First-principles data

[HSE06] BrCl6Cs2Cu (No. 139), I replacing Br, 1 in every 4 substituted (remark: doubtful: it includes the strain energy of another functional's geometry): energy of substitution = -0.31 eV